crystal & symmetry & case & theory & result \\
\hline
Ba$_{2}$LaO$_{6}$Pd & No. 225 & - & vdW-DF3-opt1 & DOS near E$_{F}$ (about ±0.2 eV) 0.838 states/eV per atom \\
Hf2PdAl3 & R-3m & on the lattice of Hf2NiAl3 & HSE06 & DOS near E$_{F}$ (about ±0.2 eV) 0.485 states/eV per atom \\
AgPt$_{2}$Zn & No. 123 & - & rMS-RPBEl & DOS near E$_{F}$ (about ±0.2 eV) 0.332 states/eV per atom \\
MnPtNi4 & Cmmm & -0.75% uniaxial strain along [100] & HSE06 & DOS near E$_{F}$ (about ±0.2 eV) 0.288 states/eV per atom; degree of spin polarisation around E$_{F}$ -25.55 %; max. atomic spin moment m$_{s}$ 4.164 μB; strain energy per atom 0.295 meV atom⁻¹; uniaxial normal stress (compression negative) -0.920 GPa \\